Calculated properties

[r2SCAN] SrFe2Al9 in P6/mmm: volume = 17.7 Å³ per atom
[r2SCAN] Ti6ZnSb in Pm-3: volume = 17.0 Å³ per atom